HSE06 hybrid DFT gives Fe3GaGe2 [Cmmm, orthorhombic] a net magnetization of 1.3 μB per atom.
rSCAN predicts that Fe3Rh [Pm-3m, cubic] (remark: not the ground state) has a net magnetization of 2.5 μB per atom. Experimentally, Fe0.75Rh0.25 (alloy) has a saturation moment per atom of 2.39 μB (0 K).
r2SCAN meta-GGA gives Cu2CoSiSe4 [Fmm2, orthorhombic] a net magnetization of 0.0 μB per atom.
DFT-LDA gives Fe5Ga [C2/m, monoclinic] (uniaxial strain ε = +1.6% along [010]) a net magnetization of 1.9 μB per atom.